Simulation summary

Q: What does r²SCAN give for Sr4SbAsBr2 in P21/m?
A: The computed smallest direct gap is 1.338 eV.

Task: estimate the DD-r2SCANH result for MgBe3Se4 in P-43m.
Answer: computed smallest direct gap 4.140 eV

Q: What does PBEsol0 give for 4H-Ge (+3% shear strain between [0001] and [11-20])?
A: The computed smallest direct gap is 0.985 eV.

Task: estimate the HSE06+D3(BJ) result for S4SnTe in No. 2 (+0.5% biaxial strain in the (100) plane).
Answer: computed smallest direct gap 1.490 eV

Q: What does mBJ give for POCl3 in Pmn21?
A: The computed smallest direct gap is 6.060 eV.

Task: estimate the DD-r2SCANH result for C2H6Hg in No. 14.
Answer: computed smallest direct gap 6.946 eV

Task: estimate the DFT-LDA result for C6H2F4O2 in P21/c (at 3 GPa).
Answer: computed smallest direct gap 2.729 eV

Q: What does HSE06+D3(BJ) give for GaIn7S4Se4 in No. 156 (+3% biaxial strain in the (0001) plane)?
A: The computed smallest direct gap is 0.882 eV.